Simulation summary

At the level of a mean-field microkinetic model on optB88-vdW//rev-vdW-DF2 (worse than guessing on published processes), thermal Ru ALD on the Ru(10-11) surface with Ru(EtCp)(DMPD) precursor followed by HCOOH co-reactant (doses: 10 Pa for 2 s then 100 Pa for 10 s, with 5 s purges, dmpd: 2,4-dimethylpentadienyl) (remark: this model missed its lab check; the model has no sink for the precursor's carbon, so any that stays limits growth; self-limited growth, with solid C favoured) shows a net Ru GPC at 300 °C of 0.28 atoms/nm².

At the level of a mean-field microkinetic model on rev-vdW-DF2 (worse than guessing on published processes), thermal ALD of RuSi on Ru/Si-terminated CsCl-type RuSi(110) from Ru(Me-amd)2(CO)2, then SiH3CH3 (doses: 10 Pa for 2 s then 100 Pa for 10 s, with 5 s purges, Me-amd: N,N'-dimethylacetamidinate) (remark: this model missed its lab check; growth from the precursor alone may be false; the model has no sink for the precursor's carbon, so any that stays limits growth; saturation is unsure, as dense layers rebuild the surface; no growth of RuSi, with solid Si3N4 favoured; that may be false, as this functional puts deposition too far uphill; not yet steady) shows a net Ru GPC at 300 °C of 0.023 atoms/nm² and a net Si GPC at 300 °C of 0.035 atoms/nm².